First-principles data

compound & space group & system & functional & tensile surface stress τ averaged over in-plane directions [N/m] \\
\hline
TbPd2Si2 & I4/mmm & (101) surface, ending in half a plane of Tb over Pd & r2SCAN meta-GGA & 0.8 \\